Calculated properties

| crystal | space group | system | functional | remark | result |
|---|---|---|---|---|---|
| Sn–O bond cleavage in Sn(CH3)(OH)2-OSn(OH)2CH3 (tin-oxo photoresist cluster model) by H3PO4 in aqueous solution | - | 3 further explicit waters, etchant at 1 mol/L, a path on which the metal first binds the new group | B3LYP-D4/C-PCM | this method missed its lab check; a deeper minimum may come first, from which it would be higher; rough, as its top isn't a saddle; the metal has fewer neighbors than in many solids, so may react far more easily than its film; the metal may hold too few waters; ωB97M-V's barriers on metals are below measured ones; forms with a further bridge, which can be much lower, were left out | Gibbs energy rise at 25 °C (between the two points that set ωB97M-V's barrier) 21.3 kJ/mol |
| molybdenum monophosphide | P-6m2 | C_{i} migration | RPBE on rescaled r²SCAN geometries | not checked against measurements | migration barrier for diffusion in three dimensions (without zero-point energy) 1.74 eV; migration barrier for diffusion in three dimensions (with zero-point energy from r2SCAN) 1.74 eV |
| B-niobia | - | substitutional Se on the O site, on the 8f site with 2 Nb neighbours at a mean 1.94 Å, in the growth that favours it most, with chemical potentials relative to the elements of -0.12 eV for Se and -2.93 eV for O | r²SCAN with HSE06 band edges | an unsure finite-size correction; not checked against measurements | formation energy with Fermi level at valence band top (charge +6) -12.90 eV |
| intermetallic Al2Ca | Fd-3m | rearranged defect originating from C_Ca | r2SCAN meta-GGA | not checked against measurements; a host atom left its site as it relaxed | formation energy relative to that of C's most stable site (extreme Al-rich limit, where a native defect costs no energy) 0.34 eV; formation energy relative to that of C's most stable site (extreme Ca-rich limit, where a native defect costs no energy) 2.62 eV; formation energy relative to that of C's most stable site (chemical potentials midway between their two extremes) 1.48 eV |
| the reaction CH3CH2I* → C2H5* + I* on Ru(0001) precovered with 1.9 chd per nm² | - | 1.59 nm² cell, chd: 1,3-cyclohexadiene | harmonic transition-state theory on rev-vdW-DF2 | this method missed its lab check on clean surfaces' barriers; any barrier to entering the layer is left out; further bonds break past the saddle | log10 of the reaction probability per collision from the gas (300 °C, if the layer doesn't block it) 0.0 |
| TaAs | I41md | free-standing 1.17 nm thick (001) film, 8 atomic layers, unlike faces with the top one Ta-terminated, with 8.4 O atoms/nm² adsorbed in an ordered layer on the top face | PBEsol on rescaled r²SCAN geometries | this method missed its lab check on elements' work functions | work function (mean of the top and bottom faces) 5.11 eV |
| aqueous one-electron couple [Ru(C10H12N2O8)(H2O)]⁻ + e⁻ ⇌ [Ru(C10H12N2O8)(H2O)]²⁻ | - | ligand, in any protonation state: ethylenediaminetetraacetate | ωB97M-V/C-PCM//B3LYP-D4 with no outer waters and a literature proton hydration energy | the same calculation in ωB97M-V/SMD missed its lab check | standard reduction potential vs SHE -0.19 V |
| bare TiN(100) following sulfur adsorption, 11.2 × 10¹⁴ cm⁻² S added | - | reaction S(g) → S(surface), 0.71 nm² cell | rev-vdW-DF2//r²SCAN+rVV10 | not checked against measurements; a rebuilt layer, which a real surface needn't reach | mean reaction energy (from zero up to this coverage) -3.53 eV |
| (101) face of α-cristobalite (SiO2) bearing 4.9 single silanols (≡Si–OH) per square nanometre | - | reaction O-Ga(NMe2)2* + NH3 → O-Ga(NH2)(NMe2)* + HNMe2 (co-reactant's ligand exchange; following O-H* + Ga(NMe2)3 → O-Ga(NMe2)2* + HNMe2; the grafted Ga is bonded to one O and one OH of the surface), 1.63 nm² cell | HSE06-D3(BJ)//r²SCAN+rVV10 with a CCSD(T) cluster correction | r2SCAN+rVV10 missed its lab check on barriers; a barrierless path may exist; a higher saddle may lie on the way; the path ends above the lowest product, and the step's own rise may be far lower; the saddle covers only a later part of the step | overall barrier (largest rise from any state to a later one, desorption included) 1.46 eV |
| bare RuAl(110) | - | C atom (bonded to 2 H and C, and to Ru of the surface) of intact adsorbed (2,4-dimethylpentadienyl)(ethylcyclopentadienyl)ruthenium, coverage 1.00 per nm² | PBEsol ΔSCF on r²SCAN+rVV10 geometries | not checked against measurements; partly dissociated, with a bond stretched by over 18% | core-level C 1s binding-energy shift (relative to C bonded to 2 H, C and Ru in gaseous Ru(EtCp)(dmpd), after adding the adsorbate-free surface's work function) -0.41 eV |
| β-Si3N4 | P63/m | Sr on Si's site, charge -2, Sr relaxed off the site, like an interstitial beside a vacancy, no free-carrier scattering, 1e20 defects/cm³ | HSE06 (partly with r²SCAN force constants) + T-matrix and Boltzmann transport | the same calculation in r2SCAN missed its lab check on dopants that give free carriers; this method makes the pure crystal's conductivity far too high | mean phonon-defect scattering rate from the mass change alone (2 THz) 0.69 ns⁻¹; mean phonon-defect scattering rate from the mass change alone (3 THz) 5.9 ns⁻¹; mean phonon-defect scattering rate from the mass change alone (4 THz) 20 ns⁻¹; mean phonon-defect scattering rate from the mass change alone (6 THz) 140 ns⁻¹; mean phonon-defect scattering rate from the mass change alone (8 THz) 87 ns⁻¹; mean phonon-defect scattering rate from the mass change alone (12 THz) 58 ns⁻¹ |
| a bilayer of GaSe-type In2SeTe (Te-In-In-Se from the bottom) on GaSe-type In2SeTe (Se-In-In-Te from the bottom) in AbbA BaaB stacking | - | sites lettered from the bottom, anions in capitals | rev-vdW-DF2 | not checked against measurements | interlayer shear mode of rigid layers 11.8 cm-1; interlayer breathing mode of rigid layers 22.1 cm-1 |
| an O vacancy with added 2 H near the interface of amorphous SiO2 on amorphous InGaZnO4 (model 2) | - | 5.7 Å into the amorphous SiO2 from interface 2 | r2SCAN meta-GGA | one site in one model; includes a wider rearrangement of the stack; not checked against measurements | binding energy (positive if bound) relative to 2 free H atoms (charge +2 before and after) 2.90 eV; binding energy (positive if bound) relative to 2 free H atoms (Fermi level at the CBM of amorphous InGaZnO4) 4.73 eV |
| an extra Cl atom in amorphous TiN | - | in one cell, at the highest saddle of the easiest endless path, with nearby atoms Ti 2.34, Ti 2.39, Ti 2.44, N 2.55, N 2.60, Ti 2.62, N 2.68, Ti 2.97 Å away, without zero-point energy | r2SCAN meta-GGA | not checked against measurements; the glass itself settled at a site, which makes this unsure; a most stable site has a host atom moved to another place, and a lower one may have been missed; one hop may have a higher saddle; an unconverged hop may be higher; for H in metallic glasses such barriers are mostly above the measured ones; a learned potential made the glass | activation energy of diffusion 3.56 eV |
| HfZrO4 | Pc | N on O's site next to Ta on Hf's site, polar orthorhombic phase, Hf and Zr in alternate (001) planes, charge -1, spin 1/2, on the O site with 2 Hf and 2 Zr at a mean 2.19 Å, about C1 symmetry, nucleus: O with 1 Hf at 2.01 Å, 1 Ta at 2.14 Å and 1 Zr at 2.15 Å, 2.14 Å from the atom with the most spin | HSE06 hybrid DFT | - | principal ¹⁷O hyperfine value (smallest in size) 2.92 MHz; principal ¹⁷O hyperfine value (middle in size) 4.26 MHz; principal ¹⁷O hyperfine value (largest in size) -5.87 MHz; core-polarization part of the isotropic ¹⁷O hyperfine coupling 1.04 MHz |
| non-crystalline ZnSnO3 | - | reaction Zn-O + H2 → Zn-H + H-O of one molecule with one Zn-O bond, at one 2 Å bond picked for a low transition state, with the attacked Zn bonded to 4 O, and the leaving O to 1 Zn and 2 Sn at angles of 102° and 117° to the bond | r²SCAN+rVV10 | not checked against measurements; a learned potential made the glass; other bonds change too; the search is unsure in glasses with a metal | energy of the molecule beside the bond before it reacts (relative to the free gas and the empty glass) 0.55 eV |
| gas-phase protolysis Rh(EtCp)(chd) + N2H4 → Rh(NH2NH)(chd) + EtCpH | - | EtCpH: 1-ethylcyclopentadiene, chd: 1,3-cyclohexadiene | PBE0-D3(BJ)//ωB97X-D3(BJ) | the same calculation in ωB97M-V missed its lab check on activation energies | activation enthalpy at 298 K (from separated reactants, singlet path) 148.6 kJ/mol |
| CdI2-type hafnium(IV) sulfide | - | K interstitial, in the growth that favours it most, with chemical potentials relative to the elements of -1.95 eV for K | r²SCAN+rVV10 with HSE06 band edges | a lower state may be missing; not converged with the cell's size; not checked against measurements | formation energy with Fermi level at valence band top (charge +1) -0.06 eV; formation energy with Fermi level in mid gap 0.86 eV |
| intermetallic ScAl | Pm-3m | vacancy-mediated migration of W, starting from W on Sc's site and a vacancy of Sc, whose lowest pair has W moved to Al's site | RPBE on r²SCAN geometries | not checked against measurements; activation energies built on it missed their lab check | migration barrier (in all three dimensions) 1.88 eV; top of the highest hop in which the guest moves (above the lowest guest-vacancy pair) 1.88 eV |
| near-interfacial As DB backed by one Al and two Ga in the Al2O3/GaAs(001) heterostructure (As-terminated substrate) | - | 1.0 Å into the GaAs from interface 2, the lower As-terminated (001) face of GaAs against Al2O3, total charge 0, reaction: As-H + H2O → As-OH + H2 | HISS | one path at one site in one model; not checked against measurements | reaction energy (final less initial state) -0.18 eV |
| tantalum diffusing along a symmetric Σ3 (112)[1-10] tilt boundary in FCC rhodium | - | - | RPBE | the same calculation in r2SCAN missed its lab check | activation energy including any defect formation (along [1-10]) 2.44 eV; activation energy including any defect formation (along [11-1]) 2.57 eV; activation energy in the easiest direction minus the bulk's -1.01 eV; activation energy in the easiest direction minus the bulk's, plus the segregation energy -1.10 eV |
| 4H-SiC | P63mc | P on C's site next to Si on C's site, 4H polytype, charge +1, Cs symmetry, local vibrational mode: the 3rd highest of 3, mainly a stretch of Si-Si, in a phonon gap | r2SCAN meta-GGA | its lab check passed, but had no case like this | isotope shift of the harmonic wavenumber (³⁰Si in place of ²⁸Si at the defect's Si) -8.0 cm-1; isotope shift of the harmonic wavenumber (³⁰Si in place of ²⁸Si at a Si 2.15 Å from the defect's Si) -6.8 cm-1 |
| amorphous In-Ga-Zn oxide (In:Ga:Zn = 10:1:1) | - | In atom (bonded to 5 O; 3.65 Å from the defect) at interstitial H (charge +1; as a hydroxyl; nearest metals In at 2.8 Å, Zn at 2.8 Å, In at 2.9 Å, Ga at 3.4 Å and In at 3.7 Å) | HSE06 on r²SCAN geometries | such values missed their lab check, which had only other elements; a learned potential made the glass; includes a lasting rearrangement of the glass | quadrupole coupling C_Q of ¹¹⁵In -164 MHz |
| bare (111)-oriented aluminum surface | - | C atom (in C5H5Co; bonded to H, 2 C and Co; one of 5 alike) of the adsorbed product of the step CoCp2 → Co(C5H5)* + C5H5*, coverage 0.91 per nm² | RPBE ΔSCF on r²SCAN+rVV10 geometries | its lab check passed, but had no case like this; the product may have lower forms | core-level C 1s binding energy (from the Fermi level, calibrated to one measured line) 284.68 eV |